r2SCAN+rVV10 predicts that aniline adsorbed on diamond(111), with one H on each top C atom (associative (non-dissociative) adsorption at 1.14 nm⁻²) has a smallest interatomic distance between non-bonded adsorbate C and surface H atoms of 2.92 Å.